First-principles data

amorphous Ga-Zn-O with Ga:Zn = 5:1, O atom (bonded to 3 Ga at 1.87 to 2.19 Å), defect-free, quenched sample 8 by r²SCAN with semicore states (remark: such values missed their lab check; a learned potential made the glass) -> electric quadrupole coupling constant C_Q of the O-17 nucleus 4.32 MHz
Ag dissolved interstitially in low-k organosilicate glass (SiCOH) with two CH3 groups for every three Si, charge -1, Fermi level at mid-gap, mean over cells' lowest sites by r²SCAN (remark: not checked against measurements; the glass is a bond-switching model) -> formation energy in the Ag-rich limit (bulk Ag reference) 4.03 eV, solution energy referenced to the isolated Ag atom 1.16 eV
aqueous cleavage of the Zn-O bond of Zn(OH)(H2O)2-OIn(OH)2(H2O) (a cluster model of an oxide of In, Ga, Zn or Sn, such as IGZO or ITO) by water, 3 further explicit waters, in pure water, hydrolysis by PBE0-D3(BJ)/SMD//B3LYP-D4 (remark: this method missed its lab check; includes the metal's uptake of water; the metal may hold too few waters; forms with a further bridge, which can be much lower, were left out) -> ΔG(separated reactants → reactant complex) at 25 °C -13.7 kJ mol⁻¹, G_rel of the product complex (25 °C, reference: infinitely separated reactants) 7.8 kJ mol⁻¹
added oxygen atom in amorphous Ti60Ni40, in one cell, at the highest saddle of the easiest endless path, with nearby atoms Ti 1.93, Ni 1.96, Ti 1.97, Ti 2.08 Å away, without zero-point energy by RPBE on rescaled r²SCAN geometries (remark: not checked against measurements; for H in metallic glasses such barriers are mostly above the measured ones; a learned potential made the glass) -> activation energy for permeation per atom relative to triplet O2 gas -3.17 eV, energy barrier to diffusion E_diff 1.73 eV
β-Si3N4(0001) with 6.0 Si-H and 6.0 NH per nm², etch step (*N)2(*NH)SiH + HF(g) + NH3(g) → (*N)(*NH)SiHF + *NH + NH3(g) (HF breaking the Si-N back bond (to *N), with NH3 as the proton's relay), 1.50 nm² cell by HSE06-D3(BJ)//r²SCAN+rVV10 with a ωB97M-V cluster correction (remark: r2SCAN+rVV10 missed its lab check on barriers; a better way to the gas may need less) -> largest forward energy span between any two states of the reaction profile, including desorption 1.17 eV
monoclinic HfO2, Sn–Sn defect pair (SnHf–SnHf), charge -1, spin 1/2, about C1 symmetry, nucleus: O with 2 Hf at 2.02 to 2.10 Å and 1 Sn at 2.09 Å, 2.09 Å from the atom with the most spin by r²SCAN on HSE06 geometries (remark: this charge is never the stable one) -> ¹⁷O NQCC -2.72 MHz, net spin within the atom's Voronoi cell 0.057 electrons
NiSi2 (Fm-3m), vacancy-assisted Mo migration, on Ni's site, paired with a vacancy of Ni by PBEsol on r²SCAN geometries (remark: not checked against measurements) -> vacancy–solute binding energy, positive for attraction 0.16 eV
amorphous-phase Ga2O3, O atom (bonded to 3 Ga; 2.71 Å from the defect) at an O vacancy (charge 0; the missing O was bonded to 3 Ga; nearest metals Ga at 1.4 Å, Ga at 1.6 Å, Ga at 2.3 Å, Ga at 3.1 Å and Ga at 3.6 Å) by LAK on r²SCAN geometries (remark: such values missed their lab check; a learned potential made the glass) -> electric quadrupole coupling constant C_Q of the O-17 nucleus 5.34 MHz
W (Im-3m), Ir on W's site at the ⟨100⟩ edge dislocation, Burgers vector ⟨100⟩, line along ⟨011⟩, glide plane (011), one defect per 8.9 Å of line by GGA-PBEsol (remark: the same calculation in r2SCAN missed its lab check) -> defect–dislocation binding energy, positive for attraction 1.93 eV
first TS of aqueous HO2⁻-mediated Si-Ge bond oxidation in the SiGe model cluster SiH2(GeH3)-GeH3, 4 further explicit waters, etchant at 1 mol/L, multistep oxidation; at this point: Si-O forms by ωB97M-V/SMD//B3LYP-D4 -> Si-Ge Wiberg bond order (bond to the leaving group) 0.98, IAO-derived charge of the silicon center 0.36 e, charge of the departing Ge atom in the intrinsic atomic orbital basis 0.22 e, WBI of the forming Si–O bond 0.16
Ar impurity at the bcc-Mo Σ11(332)[1-10] STGB, one solute atom per 0.93 nm² by GGA-PBEsol (remark: the same calculation in r2SCAN missed its lab check) -> solute binding energy at the most stable site relative to a substitutional site in bulk Mo, negative if bound -1.51 eV
IrSi (Pnma), He_i migration, on the way He takes a site of Si and pushes that atom out by PBEsol on rescaled r²SCAN geometries (remark: not checked against measurements; one hop wasn't confirmed by a DFT saddle, so a barrier may be higher) -> diffusion barrier along [010] without ZPE correction 1.07 eV, activation energy for migration parallel to [010] including r2SCAN zero-point energy 1.01 eV
α-cristobalite SiO2(101) at a coverage of 4.9 F/nm², one impact of a neutral 25 eV Ar atom, incident along the normal, on a line that passes 0.67 Å from F 0.9 Å above the top and 1.21 Å from Si 0.6 Å below the top, slab at 0 K, depths below the host's highest atom, negative above it by r²SCAN molecular dynamics (remark: one trajectory, not a mean) -> projectile dNN (t = 54.7 fs) 2.12 Å, projectile dNN (t = 102.6 fs) 2.45 Å, projectile dNN (t = 122.7 fs) 2.36 Å, projectile dNN (t = 141.4 fs) 2.82 Å, projectile dNN (t = 177.4 fs) 3.70 Å
4H-SiC(0001) with 1 ML of OH atop the surface Si atoms, band of the Si-O stretch of OH bonded to Si (3 modes per cell) at the reacting site before the step O-H* + SiMe3(NMe2) → O-SiMe3* + HNMe2, 1.0 nm² cell by GGA-PBEsol (remark: not checked against measurements; an idealized termination; rough, from few k-points) -> integrated IR absorption intensity per cell, summed over both in-plane polarisations 49 km/mol
the product complex of the gas-phase ligand exchange Ta((CH3)3CN)(N(CH3)2)3 + Al(CH3)2Cl → Ta((CH3)3CN)(N(CH3)2)2Cl + Al(N(CH3)2)(CH3)2, singlet by ωB97X-D3(BJ) -> d(Al–N) for the bond formed by the reaction 1.94 Å, Mayer bond order of the Al–N bond formed in the reaction 0.61
wurtzite GaN (P6_3mc), Sn–Sc defect pair (SnGa–ScGa), charge +1, atom: Sc with 4 N at 2.04 to 2.10 Å, part of the defect by r²SCAN ΔSCF (remark: such values missed their lab check, which had only other elements) -> ΔEB(Sc 2p) relative to Sc_Ga (q = 0) 0.45 eV, initial-state contribution to the Sc 2p core-level shift relative to substitutional Sc on the Ga site in charge state 0 0.45 eV, final-state relaxation contribution to the Sc 2p BE shift (reference: Sc on the Ga sublattice at charge 0) 0.00 eV
Au monomer on Rh(111) by GGA-PBEsol -> shortest distance to an Rh atom at the most stable adsorption site 2.64 Å, had at the global-minimum site (zero at the clean surface's outermost atom) 2.13 Å, Bader charge in the most favourable adsorption site -0.15 e, absolute Hirshfeld spin moment of the adatom at its most stable site 0.00 Bohr magnetons, energy of the hcp hollow relative to the fcc hollow 0.057 eV
the gas-phase insertion GeCl4 + GeH2 → GeH2ClGeCl3 by CCSD(T)//ωB97X-D3(BJ) -> enthalpy change of the reaction at 298 K -200.3 kJ mol⁻¹
RuSi (Pm-3m), Pd_i migration by r²SCAN -> q_Bader(Pd) at the transition state -1.08 e, magnetic moment of Pd at the transition state 0 Bohr magnetons, relaxation volume ΔV_rel at the transition state 28.6 Å³, nearest palladium-silicon distance at the transition state 2.08 Å, nearest palladium-ruthenium distance at the transition state 2.35 Å
ordered Mg0.125Zn0.875Se (F-43m), Zn-site Re (ReZn), an ordered alloy, on the 4b site with 4 Se neighbours at a mean 2.47 Å by HSE06 -> lowest value of q among the stable charge states 0.00 e
the reaction Al(CH3)* + H* → Al* + CH4* on Al-terminated D023-ZrAl3(110) by optB88-vdW//rev-vdW-DF2 (remark: the same calculation in rev-vdW-DF2 missed its lab check) -> activation energy relative to the separately adsorbed reactants 1.95 eV
fluorine-passivated α-Al2O3(0001) with 10.2 fluorine atoms per nm², reaction Al(dmae)2* + F* → Al vacancy + AlF(dmae)2(g) (dmae = 2-dimethylaminoethoxide) at a top Al atom (originally bonded to 3 F and 3 O), in a rebuilt form of the surface, 1.37 nm² cell by ωB97M-V//r²SCAN+rVV10 (remark: not checked against measurements; the surface has many rebuilt forms, and lower ones may exist) -> desorption energy of the etching product 6.60 eV
bare (111)-oriented iridium surface, Mg atom (in C5H5Mg; bonded to 5 C, and to 3 Ir of the surface) of reacted MgCp2 (split into C5H5Mg (on Ir) and C5H5 (on Ir)), coverage 0.98 per nm² by PBEsol ΔSCF on r²SCAN+rVV10 geometries (remark: not checked against measurements; other products may be lower) -> core-level Mg 2p3/2 binding-energy shift (relative to Mg bonded to 10 C in gaseous MgCp2, after adding the adsorbate-free surface's work function) -1.41 eV
zinc-blende GaP, O–Mg defect pair (OP–MgGa), in its lowest form at each charge by r²SCAN (remark: not checked against measurements) -> relaxation volume of the defect with charge -1, electron chemical potential at the VBM -7.6 Å³, relaxation volume ΔV_rel of the -1 charge state, Fermi energy at the conduction band edge -4.5 Å³, minimum dE_f/dε over defect orientations for biaxial tensile strain in the (001) plane, q = -1, EF at the VBM 24 meV/%, maximum dE_f/dε over defect orientations for biaxial tensile strain in the (001) plane, q = -1, EF at the VBM 95 meV/%, strain sensitivity of the defect formation energy under [110] uniaxial tensile stress, signed minimum over orientations (q = -1, Fermi level at VBM) -25 meV/%, upper limit over orientations of the formation energy vs. tensile strain slope, uniaxial stress along [110], charge -1, Fermi energy at the valence band edge 73 meV/%